Calculated properties

ZrSi [Fm-3m] by hybrid DFT (HSE06) (remark: doubtful: it includes the strain energy of another functional's geometry) → ΔEf -0.8 eV per atom [measured: ZrSi (phase not stated): formation enthalpy = -35.4 kcal/mol (298 K)]
InAuNiSn [#156], +1.5% biaxial (11-20) strain at constant perpendicular cell length by DFT (r2SCAN) → nearest-neighbor distance averaged over all atoms 2.652 Å, minimum first-shell coordination distance d_min of In 2.683 Å, distance from indium to the furthest atom in its first coordination sphere 2.844 Å